First-principles data

Calculations on non-ferroelectric orthorhombic HfO2 with Pbcn symmetry (0% biaxial strain relative to the polar phase's (001) plane, lowest-energy orientation for this phase) with r²SCAN+rVV10 yield an effective coordination number around Hf of 5.9, a mean bond length of hafnium atoms of 2.092 Å, an effective coordination number around O of 2.9 and a mean bond length of oxygen atoms of 2.092 Å.

Calculations on o-Hf0.5Zr0.5O2 (Pca2₁, polar) (on a (111) polar-phase template at 0% epitaxial strain, in its own energetically favored orientation, one Hf16Zr16O64 quasirandom configuration) with r²SCAN+rVV10 yield an effective coordination number around Hf of 6.8, a mean bond length of hafnium atoms of 2.133 Å, an effective coordination number around Zr of 6.8, a mean bond length of zirconium atoms of 2.145 Å, an effective coordination number around O of 3.4 and a mean bond length of oxygen atoms of 2.138 Å.